Formula & Symmetry & Theory & Computed min. direct gap [eV] \\
\hline
SnGe2S3Se3 & P31m & HSE06@PBE & 1.260 \\